First-principles data

compound	symmetry	experimental value	method	remark	formation energy [eV atom⁻¹]
BiMn4CaO7	C2, No. 5	-	PBE+U	-	-2.02
L21-AlNi2Ti	-	-	DFT (PBEsol)	-	-0.63
RhBaSrO4	I4mm, No. 107	-	SCAN	doubtful: it includes the strain energy of another functional's geometry	-2.22
lithium tetrafluoroborate (LiBF4)	P-43m, No. 215	LiBF4 (P3121): formation enthalpy -1838.4 kJ/mol, or -3.1756 eV/atom (298 K)	DFT (PBEsol)	-	-2.92
Bi2CuNi5	Amm2, No. 38	-	DFT (PBEsol)	doubtful: it includes the strain energy of another functional's geometry	0.14
lithium arsenide (Li3As)	P63/mmc, No. 194	formation enthalpy -340 kJ/mol, or -0.881 eV/atom	PET-OMAD-S (machine-learned potential)	-	-0.71
Al2Cu2Co	Imm2, No. 44	-	DFT (PBE)	-	-0.13
tungsten disilicide (WSi2)	Fm-3m, No. 225	WSi2 (tetragonal, I4/mmm): formation enthalpy -92.9 kJ/mol	DFT (PBEsol)	doubtful: it includes the strain energy of another functional's geometry	0.49
Re2AuAgO8	I-4, No. 82	-	DFT (PBEsol)	-	-1.12
Al5P3As2	I-4m2, No. 119	-	LAK	doubtful: it includes the strain energy of another functional's geometry	-0.68
AlInO3	Pm-3m, No. 221	-	DFT (r2SCAN)	-	-2.08
AlYSe3	R-3c, No. 167	-	revTPSS	doubtful: it includes the strain energy of another functional's geometry	-1.27